Computed values

When Zn4AsNCl2 (I-4) is calculated with HSE, the theoretical smallest direct gap is 2.45 eV and the theoretical band gap with SOC is 2.33 eV.